Computed values

We ran harmonic transition-state theory on r2SCAN+rVV10//rev-vdW-DF2 on the reaction SiCH3* + H* → CH4* + Si* on Si-terminated TaSi2(10-12) (remark: the same calculation in rev-vdW-DF2 missed its lab check on barriers) and found that its log10 k_fwd (s⁻¹ per site, unit coverages) at 200 °C is -11.5, its log10 k_fwd (s⁻¹ per site, unit coverages) at 300 °C is -7.1, its log10 k_fwd (s⁻¹ per site, unit coverages) at 400 °C is -4.1 and its log10(k_rev/s⁻¹) at 300 °C, per site at unit coverages is -3.4.

When tetragonal (P42/nmc) ZrO2 with La on 6.25% of the cation sites and V on 6.25% of the cation sites (stress-free, one quasi-random Zr28La2V2O64 cell) is calculated with r2SCAN+rVV10, the average Bader charge of La is 2.16 e, the average Bader charge of Zr is 2.69 e, the average Bader charge of V is 2.31 e and the average Bader charge of O is -1.32 e.

We ran HSE06 on r2SCAN geometries on an O atom (bonded to 3 In and 1 Zn; 2.75 Å from the defect) at interstitial H (charge +1; as a hydroxyl; nearest metals Zn at 2.5 Å, Ga at 2.5 Å, In at 2.6 Å, In at 2.8 Å and In at 2.9 Å) in amorphous In-Ga-Zn-O (In:Ga:Zn = 3:1:2) (remark: such values missed their lab check; a learned potential made the glass) and found that its ¹⁷O QCC (C_Q) is 3.77 MHz.

We ran HSE06 hybrid DFT on the P(O) defect in α-alumina (μ_tot(q = +5) = 0 μB, μ_tot(q = +4) = 1 μB) (remark: it has rearranged away from the named sites; an unsure charge correction; such values missed their lab check) and found that its 0 K emission peak width (FWHM) for capture of a CBM electron by the +5 charge state is 0.69 eV.

We ran HSE06-D3//r2SCAN+rVV10 on atomic N adsorbed on Si(111), with one Cl on each top Si atom (coverage 0.87 per nm²) (remark: not checked against measurements; a bond of the surface opens) and found that its adsorption energy (negative if bound) is -3.87 eV and its binding energy relative to ½ N₂ (negative = more stable than ½ N₂) is 1.04 eV.

When the aqueous cleavage of the Si-O bond of Si(OH)2-O in the ring Si(OH)2O(SiH2O)3 (a cluster model of SiO2) by HF2⁻ (explicit solvation by 3 further H2O, 1 mol dm⁻³ etchant, by an associative mechanism) is calculated with LC-ωPBE-D3(BJ)/SMD//B3LYP-D4 (remark: this method missed its lab check; the change with temperature is unreliable), the decadic logarithm of the Eyring–Polanyi rate per bond in s⁻¹ at 80 °C with etchant at 1 mol dm⁻³ is 3.8.

We ran r2SCAN+rVV10//rev-vdW-DF2 on Al(CH3CH(CH2)CH3)3I adsorbed on Al-terminated θ-CuAl2(001) (remark: the same calculation in rev-vdW-DF2 missed its lab check) and found that its E_form using solid Al and CH₄, HI and H₂ gases as references is 5.75 eV.

When an O atom (bonded to 2 In and 2 Zn at 1.94 to 2.24 Å) in amorphous In-Zn oxide (In:Zn = 1:2) (defect-free, quenched sample 1) is calculated with LAK on r2SCAN geometries (remark: such values missed their lab check; a learned potential made the glass), the ¹⁷O QCC (C_Q) is 1.18 MHz.

We ran r2SCAN with semicore states on the 54 In atoms in non-crystalline In-Ga oxide of metal composition In:Ga = 3:1 (non-defective cell, melt-quench realization 4) (remark: such values missed their lab check, which had only other elements; a learned potential made the glass) and found that its all-site mean magnitude of C_Q (e²qQ/h) for ¹¹⁵In is 210 MHz, its site-averaged magnitude of the ¹¹⁵In NMR quadrupolar coupling C_Q (20 sites with 5 O in the first coordination shell) is 255 MHz and its site-averaged magnitude of the ¹¹⁵In NMR quadrupolar coupling C_Q (33 sites with 6 O in the first coordination shell) is 180 MHz.

When S-decorated O vacancy near the interface of amorphous SiO₂ on amorphous InGaZnO₄ (interface model 2) (6.6 Å into the a-InGaZnO₄ from interface 1) is calculated with TASK (remark: one site in one model; the glass itself may hold the carrier; the same calculation in HSE06 missed its lab check), the (+2/0) charge transition level above the a-InGaZnO₄ VBM is 0.46 eV.

When the Pt(Ga) defect in beta-gallium oxide (on Ga bonded to 6 O at 2.00 Å on average, magnetization 1 μB per cell at charge 0 and 0 μB per cell at charge -1) is calculated with r2SCAN + one-dimensional multiphonon theory with HSE06 coupling (remark: one charge would lose its carrier to a band; the host also self-traps holes; other routes probably dominate; such values missed their lab check badly, and real capture can be far faster), the direct multiphonon hole capture cross-section at room temperature, charge state -1 is 1.1e-22 cm².

When the dissociation of Al(acac)I2* into AlI₂* and acac* on Al/Sc-terminated Al₃Sc(111) (acac: acetylacetonate) is calculated with RPBE//rev-vdW-DF2, the activation energy from the adsorbed reactant is 0.51 eV and the transition-state energy relative to the gas-phase reactant is 0.45 eV.

We ran RPBE on rescaled rev-vdW-DF2 geometries on a single Ga-for-Ta substitution 1.3 Å under the terminating Al plane of Al₃Ta(110) (Ga moves off-site on relaxation) (remark: the same calculation in rev-vdW-DF2 missed its lab check on pure metals) and found that its substitutional incorporation energy (Ga source: gaseous GaH₃ minus 3/2 H₂, Ta sink: crystalline Ta) is 0.28 eV and its E_seg (vs. equivalent site 4.0 Å deep, negative when this site is preferred) is -0.49 eV.

We ran RPBE on a threefold-coordinated Si atom bonded to two O and one Si near the interface of SiO₂ on Si₀.₇₅Ge₀.₂₅(110) strained to the in-plane lattice constant of Si (1.4 Å into the amorphous SiO2 from interface 1, total charge 0, reaction: Si-H + H′2 → Si-H′ + HH′) (remark: one path at one site in one model; the same calculation in HSE06 missed its lab check) and found that its barrier for the forward reaction is 1.81 eV, its reverse barrier is 2.40 eV and its energy of the final state relative to the initial state is -0.59 eV.

We ran ωB97X-D3(BJ) on the transition state of the gas-phase silylation Ir(Me-amd)(CO)2 + SiH4 → Ir(SiH3)(CO)2 + HMe-amd (singlet path, step 1 of 2; HMe-amd: N,N'-dimethylacetamidine, Me-amd: N,N'-dimethylacetamidinate) and found that its imag. freq. (abs. value) is 195 cm⁻¹, its d(Ir–H) of the additional bond between the reactants is 1.95 Å, its Mayer bond order of the additional Ir–H bond between the two reactants is 0.17 and its net charge of the first reactant fragment from Hirshfeld population analysis is 0.05 e.

When β-phase Ga₂O₃ (C2/m) at a doping level of 3.2×10²¹ cm⁻³ (Ti substituting for 8.33% of the Ga atoms) (charge-neutral periodic doping, site bonded to 6 oxygen atoms, cell fixed to the undoped r2SCAN lattice, no spin-orbit interaction) is calculated with HSE06 on r2SCAN geometries (remark: not checked against measurements), the calculated mean energy of the majority-spin Ti d level in the gap (above the valence band edge) is 2.99 eV, the calculated bottom of the majority-spin Ti d level in the gap (above the valence band edge) is 2.89 eV, the calculated top of the majority-spin Ti d level in the gap (above the valence band edge) is 3.03 eV, the filling of the majority-spin Ti d level in the gap is 100 % and the share on Ti of the majority-spin Ti d level in the gap is 88 %.